HSE06 + SOC predicts that electrons in BaTe2 (I4/mcm) has a highest power factor over relaxation time (with a coefficient of at least 100 microvolt per K, 300 K) of 25 ×10¹⁰ W/(m K² s).